LAK on r²SCAN geometries run on cubic SrTiO₃ (Pm-3m) with a 12.5% Si fraction on the Ti sublattice (2.1×10²¹ cm⁻³), periodically repeated neutral dopants, lattice constants fixed at the undoped r2SCAN values, no SOC (remark: not checked against measurements) finished: impurity scattering potential for electrons (rms matrix element times cell volume) at q = 0.80 Å⁻¹ and 0.09 eV from the conduction band edge = 43 eV Å³
LAK on r²SCAN geometries run on Si3Ge (P-4m2) with Pb on 2.08% of the Si sites (7.5×10²⁰ cm⁻³), ordered alloy, periodic array of neutral dopants, site beside 2 Si and 2 Ge, at the undoped r2SCAN lattice, site symmetry mm2, no spin-orbit coupling (remark: not checked against measurements; another form is close in energy, and other methods may prefer it) finished: impurity scattering potential for electrons (rms matrix element times cell volume) at q = 0.57 Å⁻¹ and 0.21 eV from the conduction band edge = 45 eV Å³
r2SCAN run on ZnO (P63mc) with P on 6.25% of the Zn sites (2.6×10²¹ cm⁻³), periodic array of neutral dopants, at the undoped r2SCAN lattice, site symmetry m, no spin-orbit coupling (remark: not checked against measurements) finished: impurity scattering potential for electrons (rms matrix element times cell volume) at q = 0.60 Å⁻¹ and 1.05 eV from the conduction band edge = 180 eV Å³
TASK on r²SCAN geometries run on InSb (F-43m) with S on 3.12% of the Sb sites (4.5×10²⁰ cm⁻³), periodic array of neutral dopants, at the undoped r2SCAN+rVV10 lattice, no spin-orbit coupling (remark: not checked against measurements) finished: impurity scattering potential for electrons (rms matrix element times cell volume) at q = 0.83 Å⁻¹ and 0.74 eV from the conduction band edge = 300 eV Å³